Simulation summary

With HSE06+D3, we obtain for As16S17 (space group P2) a calculated minimum direct energy gap of 2.16 eV, a mass density of 3.63 g/cm3 and a decomposition energy ΔEd (compound minus competing phases) of 32 meV/atom.